Computed values

- amorphous HfO2 surface with an OH density of 6.7 nm⁻², reaction [C3H3N2]H* + HfCl4 → [C3H3N2]HfCl3* + HCl at a full inhibitor layer of imidazole (bound by imidazole + OH* → C3H3N2* + H2O; 3.3 per nm²), surface cell area 1.19 nm², p = 10 Pa: transition-state theory on optB88-vdW//r²SCAN+rVV10 (remark: not checked against measurements; an unconfirmed saddle; one patch of a glass that a learned potential made; with estimated vibrations) log10 of the site-normalised net rate (s⁻¹) at 150 °C, parallel reactions not considered -12.3, log10 of the site-normalised net rate (s⁻¹) at 250 °C, parallel reactions not considered -7.4, log10 of the site-normalised net rate (s⁻¹) at 350 °C, parallel reactions not considered -4.1
- W (110), bare, reaction [C4H9S]* + Ru(EtCp)2 → EtCp* + [C4H9S]Ru(EtCp) (Ru(EtCp)2 = bis(ethylcyclopentadienyl)ruthenium) at a full inhibitor layer of butanethiol (bound by BuSH → C4H9S* + ½ H2; 6.1 per nm²), less one molecule per cell,, surface cell area 1.48 nm², p = 10 Pa: transition-state theory on r²SCAN+rVV10 (remark: not checked against measurements; from a constrained structure, not a true saddle; the final products' energy is unknown; the reference layer relaxed to a lower form; with estimated vibrations) log10 of the site-normalised net rate (s⁻¹) at 150 °C, parallel reactions not considered -62.2, log10 of the site-normalised net rate (s⁻¹) at 250 °C, parallel reactions not considered -50.6, log10 of the site-normalised net rate (s⁻¹) at 350 °C, parallel reactions not considered -42.8
- bare Cu(110), reaction C4H9S* → C4H9* + S* at a full inhibitor layer of butanethiol (bound by BuSH → C4H9S* + ½ H2; 5.6 per nm²), 1.08 nm² cell: transition-state theory on rev-vdW-DF2//r²SCAN+rVV10 (remark: r2SCAN+rVV10 missed its lab check on layers' densities and losses; a surface atom is also pulled from its site; other bonds change too; the product can fall back, so it assumes a further step that takes 1 s; the products may lie far above their lowest places; with estimated vibrations) log10 of the site-normalised net rate (s⁻¹) at 150 °C, parallel reactions not considered -2.9, log10 of the site-normalised net rate (s⁻¹) at 250 °C, parallel reactions not considered -2.3, log10 of the site-normalised net rate (s⁻¹) at 350 °C, parallel reactions not considered -2.0, log10 of the site-normalised net rate (s⁻¹) at 450 °C, parallel reactions not considered -1.7
- Ru (10-10), bare, reaction Hf(NMe2)4 → Hf(NMe2)3* + NMe2* (Hf(NMe2)4 = tetrakis(dimethylamido)hafnium) at a full inhibitor layer of (dimethylamino)trimethylsilane (bound by SiMe3(NMe2) → SiC5H14N* + ½ H2; 2.2 per nm²), surface cell area 0.92 nm², p = 10 Pa: transition-state theory on rev-vdW-DF2//r²SCAN+rVV10 (remark: not checked against measurements; an unconfirmed saddle; crowded by its periodic images; its electronic state is in doubt; r2SCAN+rVV10's magnetism here may be an artefact; the inhibitors move aside, over an unknown barrier; the product can fall back, so it assumes a further step that takes 1 s; with estimated vibrations) log10 of the site-normalised net rate (s⁻¹) at 150 °C, parallel reactions not considered -31.4, log10 of the site-normalised net rate (s⁻¹) at 250 °C, parallel reactions not considered -29.2, log10 of the site-normalised net rate (s⁻¹) at 350 °C, parallel reactions not considered -27.7
- TiN (100), bare, reaction MoCl5 → MoCl4* + Cl* at a full inhibitor layer of 2,2,6,6-tetramethyl-3,5-heptanedione (enol) (bound by Hthd → C11H19O2* + ½ H2; 1.7 per nm²), less one molecule per cell,, surface cell area 1.78 nm², p = 10 Pa: transition-state theory on rev-vdW-DF2//r²SCAN+rVV10 (remark: not checked against measurements; its electronic state is in doubt; the product can fall back, so it assumes a further step that takes 1 s; with estimated vibrations) log10 of the site-normalised net rate (s⁻¹) at 250 °C, parallel reactions not considered -0.4, log10 of the site-normalised net rate (s⁻¹) at 400 °C, parallel reactions not considered -0.2, log10 of the site-normalised net rate (s⁻¹) at 550 °C, parallel reactions not considered 0.0
- SiO2(101) (α-cristobalite, 4.9 Si-H/nm²), reaction Mo(CO)6 → Mo(CO)5* + CO, surface cell area 1.63 nm², p = 10 Pa: transition-state theory on rev-vdW-DF2//r²SCAN+rVV10 (remark: this method missed its lab check on sticking probabilities; a lower path may exist; the saddle may be that of another motion) log10 of the site-normalised net rate (s⁻¹) at 150 °C, parallel reactions not considered -15.4, log10 of the site-normalised net rate (s⁻¹) at 250 °C, parallel reactions not considered -12.3, log10 of the site-normalised net rate (s⁻¹) at 350 °C, parallel reactions not considered -10.2, log10 of the site-normalised net rate (s⁻¹) at 450 °C, parallel reactions not considered -8.6